First-principles data

When a Zn atom (neighbours O at 1.86, 1.99, 2.00 and 2.03 Å; H at 1.80 Å; nearest metal Zn at 3.00 Å; 1.8 Å from the defect) at an O vacancy holding two H (charge +1; as two H on metals; the missing O was bonded to 3 In and 1 Zn; nearest metals In at 2.2 Å, In at 2.2 Å, In at 2.5 Å, Zn at 2.6 Å and In at 3.3 Å) in amorphous In-Zn oxide (In:Zn = 2:1) is calculated with HSE06 on r2SCAN geometries (remark: a learned potential made the glass; the structure isn't a minimum in HSE06; the isotropic part lacks core polarization; this form is never the stable one in HSE06), the Fermi contact term a_iso for ⁶⁷Zn is -65.2 MHz, the ⁶⁷Zn hyperfine principal value (smallest in magnitude) is -53.1 MHz, the intermediate-magnitude principal value of the ⁶⁷Zn hyperfine tensor is -59.3 MHz and the ⁶⁷Zn HFC tensor principal value of greatest magnitude is -83.2 MHz. When an interstitial O2 molecule in amorphous Ga-Zn oxide (Ga:Zn = 1:2) (at a site beside a void where it rests at charge 0 as a triplet O2 molecule, with O bonded to no metal, and O bonded to Zn at 2.48 Å) is calculated with HISS (remark: a learned potential made the glass; not checked against measurements, and a related check on crystals missed; one site in one model; includes a lasting rearrangement of the glass), the effective correlation energy U_eff is -0.01 eV.